Task: estimate the DFT (r2SCAN) result for monoclinic ytterbium niobate.
Answer: opposite-spin valence band edge below the VBM 0.27 eV and energy separation between the spin-up and spin-down conduction band minima 2.91 eV

Q: What does r2SCAN with spin–orbit coupling give for the mercury beryllium sulfide HgBeS2 (Cm)?
A: The valence-band spin-splitting energy is 0.00 meV, the spin-splitting parameter α of the valence band is 0.13 eV Å, the conduction-band spin splitting Δ_c is 0.00 meV and the SOC-induced spin-splitting parameter α (conduction band) is 0.08 eV Å.

Task: estimate the DFT (r2SCAN) result for intermetallic CaYMg2 (P4/mmm).
Answer: slope of ln(magnetic moment) vs. ln(volume) 0.12 and bulk modulus under hydrostatic loading 34.1 GPa

Q: What does DFT (r2SCAN) give for HfAsSe (Immm)?
A: The C_abs/V of a small sphere in water (400–700 nm) is 9.5 μm²/μm³ and the C_abs/V of a small sphere in water (700–1350 nm) is 6.3 μm²/μm³.

Task: estimate the DFT (r2SCAN) result for rock-salt LuSe (Fm-3m).
Answer: Fermi-level DOS projected onto Lu 5d orbitals (per eV per Lu atom) 0.74, Fermi-level DOS projected onto Lu 4f orbitals (per eV per Lu atom) 0.002 and Fermi-level DOS projected onto Se 4p orbitals (per eV per Se atom) 0.073

Q: What does r2SCAN+U give for Sr3CrSb2O9 (P-3m1)?
A: The Fermi-level DOS projected onto Sr 4d orbitals (per eV per Sr atom) is 0.001, the Fermi-level DOS projected onto Cr 3d orbitals (per eV per Cr atom) is 0.29, the Fermi-level DOS projected onto Sb 5s orbitals (per eV per Sb atom) is 0.17, the Fermi-level DOS projected onto Sb 5p orbitals (per eV per Sb atom) is 0.025 and the Fermi-level DOS projected onto O 2p orbitals (per eV per O atom) is 0.032.

Task: estimate the r2SCAN+U result for CoGa2GeO6 (C2/c).
Answer: c-axis hole mass m_h,c 9.0 mₑ

Q: What does r2SCAN shifted to the HSE06 gap give for the sodium strontium plutonium sulfide Na2SrPuS4 (P2/m)?
A: The long-wavelength index of refraction is 2.29, the optical dielectric constant is 5.23, the refractive index at 589 nm is 2.64, the static electronic birefringence is 0.247, the birefringence Δn at 589 nm is 0.502 and the photon energy at which the direct absorption coefficient reaches 1 μm⁻¹ is 1.84 eV.

Q: What does DFT (r2SCAN) give for K3LuSb2O6 (P-3m1)?
A: The calculated minimum direct energy gap is 3.50 eV and the calculated electronic band gap E_g with SOC included is 2.98 eV.

Task: estimate the r2SCAN+rVV10 result for PbHg3Br8 (C2/m).
Answer: ⟨V_Bader⟩(Pb) 24.9 Å³, ⟨V_Bader⟩(Hg) 22.4 Å³ and ⟨V_Bader⟩(Br) 35.9 Å³

Task: estimate the r2SCAN+rVV10 result for Sr2TeBrCl (C2/m).
Answer: m_h* (∥ b) 0.39 mₑ and c-axis hole mass m_h,c 3.8 mₑ

Q: What does DFT (r2SCAN) give for intermetallic La8CoNiRu2 (P2/m)?
A: The volume per atom is 32 Å³ per atom.

Task: estimate the hybrid DFT (HSE06) result for Cs2U3TaO12 (C2/m).
Answer: calculated E_gap 2.9 eV

Task: estimate the DFT (r2SCAN) result for tetragonal germanium arsenide.
Answer: unscreened plasma energy of the conduction electrons 7.94 eV, lowest unscreened intraband plasma energy over electric-field directions 2.81 eV, first (lowest) plasmon energy 17.93 eV, onset of interband transitions 0.98 eV, solar-weighted absorptance of an optically thick sample 36 % and luminous transmittance T_lum for a 10 nm thin film 15 %

Q: What does DFT (r2SCAN) give for intermetallic Pd2CuAu3In3 (P-62m)?
A: The reflectivity for light of wavelength 450 nm is 52 %, the reflectivity for light of wavelength 550 nm is 61 %, the reflectivity for light of wavelength 633 nm is 78 % and the reflectivity for light of wavelength 650 nm is 79 %.

Q: What does DFT (r2SCAN) give for the barium terbium rhenium oxide Ba2TbReO6 (Fm-3m)?
A: The bulk modulus B_0 is 156 GPa.